At the r2SCAN+rVV10 level, PdHg2 [P4/mmm] shows a formation energy of -0.18 eV per atom.